{"formula": "SrPdSb", "sg": "Pnma", "xc": "r2SCAN+rVV10", "density [g/cm³]": 7.12, "energy above competing phases [meV/atom]": 11, "cohesive energy [eV/atom]": 4.03, "states at Fermi level [per eV per atom]": 0.51}
{"formula": "BaAuO₂", "sg": "C2/m", "xc": "DFT (r2SCAN)", "shear modulus [GPa]": 26, "Young's modulus [GPa]": 71}
{"formula": "mercuric sulfate (HgSO₄)", "sg": "F4̄3m", "lab value": "HgSO4 (rhombic, Pmn21): density = 6.47 g/cm³ (293 K)", "xc": "DFT (r2SCAN)", "density [g/cm³]": 3.29, "energy above competing phases [meV/atom]": 214, "cohesive energy [eV/atom]": 3.38}
{"formula": "Ba₃Ag₄As₄", "sg": "Immm", "xc": "HSE06 with spin-orbit coupling", "narrowing of HSE06's band gap by spin-orbit coupling [eV]": 0.00}